DFT results

Formula	Symmetry	Case	Functional	Mean outward relaxation of the nearest neighbours around the defect [Å]	Largest atomic shift in the host crystal [Å]
La2Pd2In	P4/mbm	neutral La vacancy, 30-atom cell	r2SCAN	-0.059	0.145
CrCa3N3	Cmcm	V_Ca^{0} (site 1 of 2), cell size N_atoms = 28	r2SCAN	0.150	0.226
TaZrHf2S8	P2/m	V_S^{0} (site 4 of 4), cell size N_atoms = 24	r2SCAN+D3(BJ)	0.332	0.440
Pd2CoTi3	P4/mmm	Ti_Pd^{0}, cell size N_atoms = 24	PBEsol	0.019	0.198